First-principles data

| compound | space group | functional | result |
|---|---|---|---|
| La$_2$NiInC | #123 | PBEsol | elastic stiffness coefficient c$_{33}$ 212.7 GPa; elastic stiffness coefficient c$_{44}$ 38.90 GPa; polarization-averaged intraband plasma energy 3.593 eV; intraband plasma energy for polarisation parallel to the basal plane 3.166 eV; c-axis Drude plasma frequency 4.322 eV; ρ × λ (directional average) 15.53 10⁻¹⁶ Ω m² |
| TaTi$_3$C$_2$N$_2$ | #123 | PBEsol | elastic stiffness coefficient c$_{33}$ 669.0 GPa; elastic stiffness coefficient c$_{44}$ 188.4 GPa; ν$_H$ 0.213; isotropic aggregate V$_P$ 8.657 km/s; transverse acoustic velocity v$_T$ in polycrystalline form 5.226 km/s; Θ$_D$ (elastic) 801.1 K |
| CaZrTiPt$_2$ | #119 | PBEsol | elastic stiffness coefficient c$_{33}$ 160.0 GPa; elastic stiffness coefficient c$_{44}$ 32.65 GPa; polarization-averaged intraband plasma energy 3.117 eV; intraband plasma energy for polarisation parallel to the basal plane 2.991 eV; c-axis Drude plasma frequency 3.355 eV; ρ × λ (directional average) 19.95 10⁻¹⁶ Ω m² |
| MoW2N3 | R32 | HSE06 | elastic stiffness coefficient c$_{33}$ 785.6 GPa; elastic stiffness coefficient c$_{44}$ 138.4 GPa; ν$_H$ 0.298; isotropic aggregate V$_P$ 6.917 km/s; transverse acoustic velocity v$_T$ in polycrystalline form 3.709 km/s; Θ$_D$ (elastic) 573.0 K |
| Sc$_2$RuMg$_2$ | #139 | PBEsol | elastic stiffness coefficient c$_{33}$ 63.22 GPa; elastic stiffness coefficient c$_{44}$ 50.56 GPa; ν$_H$ 0.260; isotropic aggregate V$_P$ 5.349 km/s; transverse acoustic velocity v$_T$ in polycrystalline form 3.046 km/s; Θ$_D$ (elastic) 369.8 K |
| RbBaSb | #194 | r2SCAN | elastic stiffness coefficient c$_{33}$ 33.86 GPa; elastic stiffness coefficient c$_{44}$ 12.32 GPa; ν$_H$ 0.313; isotropic aggregate V$_P$ 2.713 km/s; transverse acoustic velocity v$_T$ in polycrystalline form 1.416 km/s; Θ$_D$ (elastic) 136.0 K |
| KMgPCl$_6$ | #149 | PBEsol | elastic stiffness coefficient c$_{33}$ 18.06 GPa; elastic stiffness coefficient c$_{44}$ 7.32 GPa; ν$_H$ 0.306; isotropic aggregate V$_P$ 3.736 km/s; transverse acoustic velocity v$_T$ in polycrystalline form 1.976 km/s; Θ$_D$ (elastic) 219.6 K |
| Rh$_5$Pb | #155 | r2SCAN | elastic stiffness coefficient c$_{33}$ 344.8 GPa; elastic stiffness coefficient c$_{44}$ 37.37 GPa; ν$_H$ 0.384; isotropic aggregate V$_P$ 4.742 km/s; transverse acoustic velocity v$_T$ in polycrystalline form 2.057 km/s; Θ$_D$ (elastic) 279.6 K |
| TaSbO$_5$ | #129 | PBEsol | elastic stiffness coefficient c$_{33}$ 257.7 GPa; elastic stiffness coefficient c$_{44}$ 41.16 GPa; ν$_H$ 0.341; isotropic aggregate V$_P$ 5.447 km/s; transverse acoustic velocity v$_T$ in polycrystalline form 2.674 km/s; Θ$_D$ (elastic) 371.2 K |
| Pd$_2$AgCu$_3$ | #123 | PBEsol | elastic stiffness coefficient c$_{33}$ 192.0 GPa; elastic stiffness coefficient c$_{44}$ 104.1 GPa; polarization-averaged intraband plasma energy 5.727 eV; intraband plasma energy for polarisation parallel to the basal plane 5.749 eV; c-axis Drude plasma frequency 5.682 eV; ρ × λ (directional average) 13.08 10⁻¹⁶ Ω m² |
| RuCu$_3$Al$_4$ | #123 | PBEsol | elastic stiffness coefficient c$_{33}$ 223.5 GPa; elastic stiffness coefficient c$_{44}$ 103.7 GPa; ν$_H$ 0.305; isotropic aggregate V$_P$ 6.129 km/s; transverse acoustic velocity v$_T$ in polycrystalline form 3.249 km/s; Θ$_D$ (elastic) 459.9 K |
| BaRuP | P4/nmm | PBEsol | elastic stiffness coefficient c$_{33}$ 32.24 GPa; elastic stiffness coefficient c$_{44}$ 5.20 GPa; polarization-averaged intraband plasma energy 2.512 eV; intraband plasma energy for polarisation parallel to the basal plane 2.676 eV; c-axis Drude plasma frequency 2.146 eV; ρ × λ (directional average) 24.84 10⁻¹⁶ Ω m² |